First-principles data

Within r²SCAN+rVV10, the band of the umbrella of CH3 bonded to Si (9 modes per cell) on OSiMe3/OH-terminated a-SiO2 (2.1 and 2.1 groups/nm², respectively) (1.5 nm² cell) (remark: such values missed their lab check in r2SCAN+rVV10; one small patch, and a learned potential made the glass) is found to have a minimum harmonic wavenumber among the band's modes of 1261 cm⁻¹, an upper end of the band's harmonic frequency range of 1280 cm⁻¹, a harmonic wavenumber for polarization perpendicular to the surface of 1274 cm⁻¹ and a harmonic frequency for in-plane polarization of 1268 cm⁻¹.
Within r²SCAN+rVV10, the band of the rock of SiH3 bonded to Si (2 modes per cell) at the reacting site after the step Si2H6(g) → Si2H5* + H* (at neighbouring atoms of two dimers in one row (bare Si and bare Ge)) on (2×1) reconstruction of clean Si(001) (2.4 nm² cell) (remark: the product may have lower forms) is found to have a minimum harmonic wavenumber among the band's modes of 493 cm⁻¹ and an upper end of the band's harmonic frequency range of 511 cm⁻¹.